Computed values

Within r2SCAN, the magnesium cadmium zinc sulfide MgCd3Zn2S6 in Cm is found to have an orientationally averaged effective hole mass (harmonic average) of 0.540 mₑ.
Within PBEsol, NaK2Cs3P3H3 in R3 (remark: doubtful) is found to have an orientationally averaged effective hole mass (harmonic average) of 1.388 mₑ.
Within PBEsol, Al4CdP4S in Cm is found to have an orientationally averaged effective hole mass (harmonic average) of 0.403 mₑ and a median optical transition energy of 4.768 eV.
Within r2SCAN, ScIn4N5 in I4/m is found to have an orientationally averaged effective hole mass (harmonic average) of 0.551 mₑ.